Calculated properties

Calculations on tetragonal GeTe4Zn2 (No. 82) with r2SCAN+rVV10 yield a D_calc of 5.72 g/cm3, an E_hull (compound itself excluded from the hull) of 15 meV per atom and an E_coh per atom of 2.80 eV per atom.
Calculations on monoclinic AlSbTeZn (No. 9) with r2SCAN+rVV10 yield a D_calc of 4.94 g/cm3, an E_hull (compound itself excluded from the hull) of 38 meV per atom and an E_coh per atom of 3.03 eV per atom.